Simulation summary

Q: What does DFT-HSE06 give for a Nb–S defect pair (Nb_Hf–S_O) in monoclinic hafnia (remark: Nb_Hf–S_O(+7) may not be converged; a level of Nb_Hf–S_O may be missing)?
A: The metastable trap level Et − Ev (7+/6+) is 1.26 eV and the metastable trap depth Ec − Et (7+/6+) is 4.43 eV.